Sb, two-dimensional structure by PET-OMat-S (machine-learned potential) → average in-plane Young's modulus Y_2D 27.65 N/m
WSeTe, two-dimensional structure by PET-MAD-S 1.6 (machine-learned potential) → average in-plane Young's modulus Y_2D 80.31 N/m
PtTe2, two-dimensional structure by PW91 → average in-plane Young's modulus Y_2D 60.51 N/m
MoTe2, two-dimensional structure by CHGNet 0.3.0 (machine-learned potential) → average in-plane Young's modulus Y_2D 48.81 N/m
SbTaC2, two-dimensional structure by DFT-PBEsol → average in-plane Young's modulus Y_2D 139.7 N/m
BP, two-dimensional structure by PET-OMAD-S+D3(BJ) (machine-learned potential) → average in-plane Young's modulus Y_2D 130.8 N/m
PtS2, sheet by DFT-PBE → average in-plane Young's modulus Y_2D 81.05 N/m
ZrSSe, sheet by DFT-PBEsol → average in-plane Young's modulus Y_2D 68.86 N/m
InTe, sheet by MACE-MPA-0 (machine-learned potential) → average in-plane Young's modulus Y_2D 38.71 N/m
HfS2, two-dimensional structure by DFT-PBEsol → average in-plane Young's modulus Y_2D 80.63 N/m
GaS, two-dimensional structure by DFT-PBE → average in-plane Young's modulus Y_2D 76.51 N/m
WSe2, two-dimensional structure by PET-MAD-S 1.6+D3(BJ) (machine-learned potential) → average in-plane Young's modulus Y_2D 109.7 N/m
ordered W0.5Mo0.5Te2, two-dimensional structure by DFT-PBE → average in-plane Young's modulus Y_2D 81.36 N/m
AlN, two-dimensional structure by DFT (LDA) → average in-plane Young's modulus Y_2D 115.0 N/m
BAs, two-dimensional structure by PBE+D3(BJ) → average in-plane Young's modulus Y_2D 117.7 N/m
GeO2, two-dimensional structure by DFT-PBE → average in-plane Young's modulus Y_2D 53.14 N/m
ordered In0.5Ga0.5Se, two-dimensional structure by PBEsol+D3 → average in-plane Young's modulus Y_2D 58.72 N/m
SnS2, two-dimensional structure by DFT-PBE → average in-plane Young's modulus Y_2D 81.89 N/m
ordered W0.5Mo0.5Se2, two-dimensional structure by DFT-r2SCAN → average in-plane Young's modulus Y_2D 116.1 N/m
As, sheet by PET-OMat-S (machine-learned potential) → average in-plane Young's modulus Y_2D 46.17 N/m
ZrO2, two-dimensional structure by DFT (LDA) → average in-plane Young's modulus Y_2D 164.5 N/m
PbI2, two-dimensional structure by DFT-PBE → average in-plane Young's modulus Y_2D 13.55 N/m
Si, two-dimensional structure by DFT-PBEsol → average in-plane Young's modulus Y_2D 70.32 N/m
ordered In0.5Ga0.5Te, two-dimensional structure by DFT-PBE → average in-plane Young's modulus Y_2D 44.80 N/m
InSe, sheet by DFT-PBE → average in-plane Young's modulus Y_2D 22.91 N/m
GeSe2, two-dimensional structure by DFT-PBE → average in-plane Young's modulus Y_2D 49.60 N/m
Ti4N4Cl3Br, two-dimensional structure by r²SCAN+rVV10 → average in-plane Young's modulus Y_2D 162.9 N/m
ordered AlSe0.5S0.5, two-dimensional structure by PET-OMat-S+D3(BJ) (machine-learned potential) → average in-plane Young's modulus Y_2D 74.47 N/m
VS2, sheet by SevenNet-l3i5 (machine-learned potential) → average in-plane Young's modulus Y_2D 64.90 N/m
HgCl2, two-dimensional structure by DFT-PBEsol → average in-plane Young's modulus Y_2D 10.35 N/m
SnSb2Te4, two-dimensional structure by DFT-PBEsol → average in-plane Young's modulus Y_2D 77.91 N/m
Ga2SeS, sheet by DFT-PBEsol → average in-plane Young's modulus Y_2D 77.15 N/m